Calculated properties

Task: estimate the GGA-PBEsol result for Mg-substituted wurtzite ZnO (50% of all cation sites) with neighboring c-plane cation layers filled one by one (fully relaxed Zn₂₄Mg₂₄O₄₈ supercell) (remark: not checked against measurements).
Answer: electromechanical coupling kt² 15.5 %

Q: What does LDA give for indium-doped wurtzite GaN (33.3% of cation sites) (unstressed, disorder represented by a single Ga₃₂In₁₆N₄₈ quasirandom cell) (remark: not checked against measurements)?
A: The electromechanical coupling kt² is 2.6 %.

Task: estimate the GGA-PBEsol result for wurtzite-structure GaN containing 2.08 at.% lithium and 4.17 at.% silicon relative to total cations (unstressed, disorder represented by a single Ga₄₅Si₂LiN₄₈ quasirandom cell) (remark: not checked against measurements).
Answer: electromechanical coupling kt² 1.5 %

Task: estimate the r²SCAN+rVV10 result for wurtzite AlN with Sc on 33.3% of the cation sites (stress-free, one quasi-random Al32Sc16N48 cell) (remark: this method missed its lab check).
Answer: electromechanical coupling kt² 21.0 %

Q: What does r²SCAN give for lanthanum-doped wurtzite AlN (8.33% of cation sites) ((0001) film, biaxial strain ε = +2%, one quasi-random cation arrangement in an Al₄₄La₄N₄₈ cell) (remark: the same calculation in r2SCAN+rVV10 missed its lab check)?
A: The electromechanical coupling kt² is 10.2 %.

Q: What does r²SCAN+rVV10 give for wurtzite-structure AlN containing 8.33 at.% calcium and 8.33 at.% hafnium relative to total cations ((0001) film, biaxial strain ε = -1%, one quasi-random cation arrangement in an Al₄₀Ca₄Hf₄N₄₈ cell) (remark: this method missed its lab check)?
A: The electromechanical coupling kt² is 7.0 %.

Q: What does LDA give for wurtzite AlN with B on 16.7% of the cation sites (stress-free, one quasi-random Al40B8N48 cell) (remark: the same calculation in r2SCAN+rVV10 missed its lab check)?
A: The electromechanical coupling kt² is 5.5 %.

Q: What does r²SCAN give for wurtzite ZnO with Ca on 8.33% of the cation sites ((0001) film at -3% biaxial strain, one quasi-random Zn44Ca4O48 cell) (remark: not checked against measurements)?
A: The electromechanical coupling kt² is 4.4 %.

Q: What does r²SCAN give for boron-doped wurtzite Al₀.₆₇Sc₀.₃₃N (8.33% of cation sites) ((0001) film, biaxial strain ε = +3%, one quasi-random cation arrangement in an Al₂₈Sc₁₆B₄N₄₈ cell) (remark: the same calculation in r2SCAN+rVV10 missed its lab check; functionals disagree widely)?
A: The electromechanical coupling kt² is 30.0 %.

Q: What does r²SCAN+rVV10 give for yttrium-doped wurtzite AlN (25% of cation sites) (unstressed, disorder represented by a single Al₃₆Y₁₂N₄₈ quasirandom cell) (remark: this method missed its lab check)?
A: The electromechanical coupling kt² is 11.2 %.

Task: estimate the GGA-PBEsol result for wurtzite-structure AlN containing 4.17 at.% lithium and 4.17 at.% tantalum relative to total cations (unstressed, disorder represented by a single Al₄₄Li₂Ta₂N₄₈ quasirandom cell) (remark: the same calculation in r2SCAN+rVV10 missed its lab check).
Answer: electromechanical coupling kt² 10.5 %

Task: estimate the r²SCAN result for scandium-doped wurtzite AlN (41.7% of cation sites) ((0001) film, biaxial strain ε = -3%, one quasi-random cation arrangement in an Al₂₈Sc₂₀N₄₈ cell) (remark: the same calculation in r2SCAN+rVV10 missed its lab check).
Answer: electromechanical coupling kt² 7.7 %

Q: What does r²SCAN+rVV10 give for AlN (wurtzite), O content 6.25% of anion sites, compensating cation vacancies 2.08% of cation sites (fully relaxed Al₄₇N₄₅O₃ supercell) (remark: this method missed its lab check)?
A: The electromechanical coupling kt² is 6.8 %.

Q: What does LDA give for wurtzite AlN with La on 25% of the cation sites, with the dopants confined to every second basal plane (stress-free, Al36La12N48 cell) (remark: the same calculation in r2SCAN+rVV10 missed its lab check)?
A: The electromechanical coupling kt² is 2.7 %.

Task: estimate the HSE result for wurtzite-structure ZnO containing 4.17 at.% sodium and 4.17 at.% gallium relative to total cations (unstressed, disorder represented by a single Zn₄₄Na₂Ga₂O₄₈ quasirandom cell) (remark: not checked against measurements).
Answer: electromechanical coupling kt² 7.3 %

Q: What does GGA-PBEsol give for beryllium-doped wurtzite ZnO (4.17% of cation sites) (unstressed, disorder represented by a single Zn₄₆Be₂O₄₈ quasirandom cell) (remark: not checked against measurements)?
A: The electromechanical coupling kt² is 6.6 %.

Q: What does r²SCAN give for wurtzite Al0.67Sc0.33N with Be on 2.08% of the cation sites and O on 2.08% of the anion sites (stress-free, one quasi-random Al31Sc16BeN47O cell) (remark: the same calculation in r2SCAN+rVV10 missed its lab check)?
A: The electromechanical coupling kt² is 20.1 %.

Q: What does GGA-PBEsol give for wurtzite AlN with Li on 12.5% of the cation sites and Hf on 25% of the cation sites (stress-free, one quasi-random Al30Hf12Li6N48 cell) (remark: the same calculation in r2SCAN+rVV10 missed its lab check)?
A: The electromechanical coupling kt² is 36.1 %.

Q: What does r²SCAN give for gallium-doped wurtzite Al₀.₆₇Sc₀.₃₃N (16.7% of cation sites) ((0001) film, biaxial strain ε = +1%, one quasi-random cation arrangement in an Al₂₄Sc₁₆Ga₈N₄₈ cell) (remark: the same calculation in r2SCAN+rVV10 missed its lab check)?
A: The electromechanical coupling kt² is 21.8 %.

Q: What does GGA-PBEsol give for wurtzite-structure AlN with 6.25% cation-site occupancy by hafnium and 2.08% charge-compensating metal-site vacancies ((0001) film, biaxial strain ε = +1%, one quasi-random cation arrangement in an Al₄₄Hf₃N₄₈ cell) (remark: the same calculation in r2SCAN+rVV10 missed its lab check)?
A: The electromechanical coupling kt² is 14.0 %.

Q: What does r²SCAN+rVV10 give for w-Al₀.₇₅Sc₀.₂₅N with mutually compensating cation and nitrogen vacancies (4.17% and 4.17% of the respective sublattices) (unstressed, disorder represented by a single Al₃₄Sc₁₂N₄₆ quasirandom cell) (remark: this method missed its lab check)?
A: The electromechanical coupling kt² is 25.6 %.

Q: What does r²SCAN give for wurtzite AlN with Li on 2.08% of the cation sites and Hf on 4.17% of the cation sites (stress-free, one quasi-random Al45Hf2LiN48 cell) (remark: the same calculation in r2SCAN+rVV10 missed its lab check)?
A: The electromechanical coupling kt² is 8.5 %.

Q: What does r²SCAN+rVV10 give for wurtzite Al0.75Sc0.25N with Y on 16.7% of the cation sites ((0001) film at -1% biaxial strain, one quasi-random Al28Sc12Y8N48 cell) (remark: this method missed its lab check)?
A: The electromechanical coupling kt² is 16.9 %.

Q: What does r²SCAN+rVV10 give for wurtzite-structure Al₀.₇₅Sc₀.₂₅N with 6.25% cation-site occupancy by silicon and 2.08% charge-compensating metal-site vacancies ((0001) film, biaxial strain ε = +2%, one quasi-random cation arrangement in an Al₃₂Sc₁₂Si₃N₄₈ cell) (remark: this method missed its lab check)?
A: The electromechanical coupling kt² is 25.9 %.

Task: estimate the r²SCAN result for magnesium-doped wurtzite BeO (50% of cation sites) (unstressed, disorder represented by a single Be₂₄Mg₂₄O₄₈ quasirandom cell) (remark: not checked against measurements).
Answer: electromechanical coupling kt² 23.2 %

Task: estimate the LDA result for wurtzite-type GaN containing 8.33 at.% substitutional arsenic on an anion basis (fully relaxed Ga₄₈N₄₄As₄ supercell) (remark: not checked against measurements).
Answer: electromechanical coupling kt² 1.5 %

Q: What does LDA give for lanthanum-doped wurtzite AlN (16.7% of cation sites) ((0001) film, biaxial strain ε = 0%, one quasi-random cation arrangement in an Al₄₀La₈N₄₈ cell) (remark: the same calculation in r2SCAN+rVV10 missed its lab check)?
A: The electromechanical coupling kt² is 5.0 %.

Q: What does GGA-PBEsol give for wurtzite GaN with Y on 16.7% of the cation sites ((0001) film at +2% biaxial strain, one quasi-random Ga40Y8N48 cell) (remark: not checked against measurements)?
A: The electromechanical coupling kt² is 9.4 %.

Task: estimate the LDA result for wurtzite-structure GaN containing 8.33 at.% calcium and 8.33 at.% silicon relative to total cations ((0001) film, biaxial strain ε = -2%, one quasi-random cation arrangement in a Ga₄₀Ca₄Si₄N₄₈ cell) (remark: not checked against measurements).
Answer: electromechanical coupling kt² 0.7 %

Task: estimate the r²SCAN result for wurtzite-structure AlN containing 12.5 at.% beryllium and 12.5 at.% titanium relative to total cations (unstressed, disorder represented by a single Al₃₆Be₆Ti₆N₄₈ quasirandom cell) (remark: the same calculation in r2SCAN+rVV10 missed its lab check).
Answer: electromechanical coupling kt² 11.4 %

Q: What does r²SCAN give for boron-doped wurtzite AlN (16.7% of cation sites) ((0001) film, biaxial strain ε = 0%, one quasi-random cation arrangement in an Al₄₀B₈N₄₈ cell) (remark: the same calculation in r2SCAN+rVV10 missed its lab check)?
A: The electromechanical coupling kt² is 3.3 %.

Task: estimate the LDA result for yttrium-doped wurtzite AlN (41.7% of cation sites) (unstressed, disorder represented by a single Al₂₈Y₂₀N₄₈ quasirandom cell) (remark: the same calculation in r2SCAN+rVV10 missed its lab check).
Answer: electromechanical coupling kt² 20.2 %